Simulation summary

With r²SCAN+rVV10, we obtain for MnTl$_{2}$SnPo$_{4}$ (space group I$\bar{4}$2m) a maximum spin polarization of the current over all directions of 0.0 %, a maximum altermagnetic spin splitting of 0.00 eV and an average altermagnetic spin splitting of 0.000 eV.